Simulation summary

When a Zn atom (bonded to 4 O; 2.42 Å from the defect) (the lower in coupling of 2 such) at an O vacancy holding two H (charge +2; as one H on metal and a hydroxyl; the missing O was bonded to 2 Ga and 1 Zn; nearest metals Ga at 1.8 Å, Zn at 1.9 Å, Ga at 2.4 Å, In at 2.8 Å and Zn at 3.6 Å) in amorphous InGaZnO4 (cooled at 270 K/ps) is calculated with DFT-r2SCAN (remark: such values missed their lab check; a learned potential made the glass; includes a lasting rearrangement of the glass), the ⁶⁷Zn NMR quadrupolar coupling parameter C_Q is -14.3 MHz and the asymmetry parameter η of the electric field gradient tensor is 0.75.